Computed values

In2Zn4Zr3 in C2/m, monoclinic
functional: OFR2
remark: doubtful: it includes the strain energy of another functional's geometry
formation energy: -0.33 eV per atom

CaO4Rh3 in Pm-3n, cubic, neutral Ca-on-Rh antisite (Ca(Rh)), 32-atom cell
functional: PBEsol+DMFT
largest lasting moment of a d shell in the paramagnet: 0.264 μB
largest instantaneous moment of a d shell: 1.241 μB

CuIn2Pd9 in P4/mmm, tetragonal
functional: HISS
density of states within about 0.4 eV of the Fermi level: 0.484 states/eV per atom

Zr2CoGa3 in P63/mmc
functional: MACE-MPA-0 (machine-learned potential)
lowest optical phonon at the zone centre (negative if imaginary): 88.55 cm⁻¹

Al2CuNi3Ti2 in P3m1, trigonal, Co on the Ni site (Co(Ni)) (next to 3 Al, 1 Cu, 3 Ni and 4 Ti), 1 in 12
functional: GAM
density of states within about 0.4 eV of the Fermi level: 0.719 states/eV per atom

AlPdPt2Ti3Zn2 in Amm2, orthorhombic, neutral Pt-on-Zn antisite (Pt(Zn)), 27-atom cell, from the pure elements
functional: r²SCAN+SOC
remark: doubtful: it includes the strain energy of another functional's geometry
formation energy: -0.79 eV

Ti4Rh2Pt2Cu3AgAl4 in I-42m
functional: HSE06
computed band gap: 0.00 eV

Ga8SeS7 in Cm
functional: rev-vdW-DF2
mean electron effective mass: 0.18 electron masses

In4P3Sb in R3m, (11-20) surface, 10.7 Å film
functional: LDA
remark: doubtful: it includes the strain energy of another functional's geometry
surface energy: 0.62 J/m²

Nb6PdPt3Ta6 in R3, rhombohedral
functional: r2SCAN
volume: 17.3 Å³ per atom

Se2Zr in R-3m, rhombohedral, 2D sheet, 1 layer
functional: rVV10
formation energy: -1.21 eV per atom

BaF12Mn2Sr in R-3m, rhombohedral
functional: AM05
remark: doubtful: it includes the strain energy of another functional's geometry
energy of mixing from SrMnF6 and BaMnF6 in the R-3m structure: 0.306 meV/atom